Simulation summary

According to binary-encounter-Bethe (BEB) theory on G0W0 levels//ωB97X-D3(BJ), gaseous Si(OMe)3(OPh) (name: trimethoxy(phenoxy)silane) (remark: this method missed its lab check) has a peak value of the total electron ionisation cross-section Q<sub>ion</sub> of 32.2 Å². At the LAK on r²SCAN geometries level, an O atom (bonded to 2 In and 1 Ga at 1.87 to 2.16 Å) (the higher in coupling of 2 such) in amorphous In-Ga-Zn oxide (In:Ga:Zn = 3:1:1) (defect-free, quenched sample 6) (remark: such values missed their lab check; a learned potential made the glass) shows a ¹⁷O quadrupole coupling C_Q (eQV_zz/h) of 4.78 MHz. At the rev-vdW-DF2//r²SCAN+rVV10 level, the etch step (*Ge)(*GeH)GeCl2 + HCl(g) → (*Ge)GeCl3 + *GeH2 (HCl breaking the Ge-Ge chain bond; once the site has reacted with 1 HCl) on (110)-oriented germanium in which every top surface atom carries one H atom (periodic slab with a lateral area of 1.36 nm²) (remark: r2SCAN+rVV10 missed its lab check on barriers; a higher saddle may lie on the way; other bonds change too; the saddle covers only a later part of the step; the saddle covers only part of the step) shows a reverse activation barrier of 0.98 eV. At the r²SCAN+rVV10 level, cleavage along the (10-10) plane of trigonal HfSe<sub>2</sub> [No. 164] (1T polytype) (remark: this method missed its lab check; leaves out plastic flow and lattice trapping) shows a Griffith K_Ic for the least tough crack-front direction of 0.313 MPa m^0.5 and a mode I critical stress intensity factor from the Griffith criterion, maximized over crack-front directions of 0.427 MPa m^0.5. According to LAK on r²SCAN geometries, an O atom (bonded to 2 In, 1 Ga and 1 Zn; 3.06 Å from the defect) at interstitial H (charge -1; as a hydroxyl; nearest metals Ga at 2.5 Å, In at 2.7 Å, In at 3.0 Å, Ga at 3.1 Å and Zn at 3.1 Å) in non-crystalline In–Ga–Zn oxide with [In]:[Ga]:[Zn] = 1:2:1 (remark: such values missed their lab check; a learned potential made the glass; it may ionize in a larger cell; metals trap two of the electrons, and in HSE06 such forms are almost never as stable as charge +1) has a ¹⁷O quadrupole coupling C_Q (eQV_zz/h) of -1.86 MHz. At the DD-PBE0 on HSE06 geometries level, Ge on Y's site next to N on O's site in cubic Y2O3 [Ia-3] (charge -1, spin 1/2, on the Y site with 6 O at a mean 2.28 Å, about C1 symmetry, nucleus: O with 1 Ge at 1.95 Å and 3 Y at 2.31 to 2.48 Å, 1.95 Å from the atom with the most spin) (remark: this charge is never the stable one) shows an isotropic hyperfine interaction with the oxygen-17 nucleus of -80.0 MHz, an axial component of the ¹⁷O hyperfine tensor, (A∥ − A<sub>iso</sub>)/2 of -15.3 MHz, a ¹⁷O NQCC of -4.97 MHz and a ∫(ρ↑ − ρ↓) dV over the atom's Voronoi cell of 0.102 electrons. According to DD-PBE0 on HSE06 geometries, a Ga-on-As antisite defect paired with Te on the As site (Ga<sub>As</sub>–Te<sub>As</sub>) in GaAs (charge 0, spin 1/2, about Cs symmetry, nucleus: As with 4 Ga at 2.43 to 2.49 Å, 3.96 Å from the atom with the most spin, mean of 2 alike) (remark: the isotropic part lacks core polarization) has a ⁷⁵As isotropic hyperfine coupling constant a<sub>iso</sub> of 26.6 MHz and an axial hyperfine interaction parameter b for ⁷⁵As (where A∥ = a + 2b) of 10.2 MHz. According to RPBE//rev-vdW-DF2, the reaction N<sub>2</sub>H<sub>4</sub>* → 2 NH<sub>2</sub>* on Rh(211) precovered with 1.7 (EtCp) per nm² (simulation cell of 1.78 nm² in the surface plane) (remark: not checked against measurements) has a ΔE<sub>rxn</sub> (species adsorbed separately) of -2.27 eV. According to RPBE//r²SCAN+rVV10, the ligand transfer F* + AlCl(CH3)2 → CH3* + AlFCl(CH3), which hands CH3 to a top Sc atom (originally bonded to 6 F) on ScF<sub>3</sub>(100) (6-fold coordinated site) (lateral cell area of 1.62 nm²) (remark: not checked against measurements) has an energy of the deepest minimum found relative to the separated reactants of -0.92 eV and an energy of the separated products relative to the most strongly bound state found of 1.65 eV. According to B2GP-PLYP-D3(BJ)//ωB97X-D3(BJ), the gas-phase dissociative ionization e⁻ + Ge(MeCp)2 → Ge(MeCp)⁺ + MeCp + 2 e⁻ (remark: not checked against measurements) has a 0 K thermochemical threshold energy of 7.72 eV. According to RPBE on r²SCAN geometries, an additional copper atom in the amorphous Ta<sub>39</sub>Al<sub>14</sub>N<sub>47</sub> matrix (largest-void insertion with ionic relaxation, mean of the per-site values) (remark: the same calculation in r2SCAN missed its lab check; a learned potential made the glass; an estimate, as the glass settled further at some sites; single hops understate the barrier to diffusion) has a solution energy at the saddle point of the lowest-barrier hop, relative to bulk Cu of 2.58 eV. According to r²SCAN with HSE06 band edges, Er on the Hf site (Er<sub>Hf</sub>) in ordered Hf<sub>0.5</sub>Zr<sub>0.5</sub>O<sub>2</sub> [No. 4] (ordered structure, atoms exchanged with the bulk elements) (remark: the guest's 4f shell is frozen; not checked against measurements) has a defect formation energy at mid-gap of 0.76 eV and an equilibrium charge state for a mid-gap Fermi level of -1 e.